melt-quenched amorphous Ta28.57O71.43, sodium-on-tantalum substitution, mean over sites by HSE (remark: this method missed its lab check; a learned potential made the glass) => vertical level above valence band (charge -3 to -4) 3.77 eV, vertical level below conduction band (charge -3 to -4) 1.12 eV
melt-quenched amorphous Hf16.67Si16.67O66.67, manganese-on-silicon substitution, mean over sites by HSE (remark: this method missed its lab check; a learned potential made the glass) => vertical level above valence band (charge +1 to 0) 2.81 eV, vertical level below conduction band (charge +1 to 0) 3.12 eV, vertical level above valence band (charge 0 to -1) 3.88 eV, vertical level below conduction band (charge 0 to -1) 2.06 eV, vertical level above valence band (charge -1 to 0) 0.70 eV, vertical level below conduction band (charge -1 to 0) 5.24 eV
amorphous La2Si2O7, interstitial C, mean over sites by HSE (remark: this method missed its lab check; a learned potential made the glass; only 1 of 6 sites gave a value) => vertical level above valence band (charge +4 to +3) 4.93 eV, vertical level below conduction band (charge +4 to +3) 0.60 eV
melt-quenched amorphous Hf33.33O66.67, gallium-on-hafnium substitution, mean over sites by HSE (remark: this method missed its lab check; a learned potential made the glass) => vertical level above valence band (charge 0 to -1) 2.82 eV, vertical level below conduction band (charge 0 to -1) 2.80 eV, vertical level above valence band (charge -2 to -1) 2.98 eV, vertical level below conduction band (charge -2 to -1) 2.65 eV, vertical level above valence band (charge -2 to -3) 5.46 eV, vertical level below conduction band (charge -2 to -3) 0.17 eV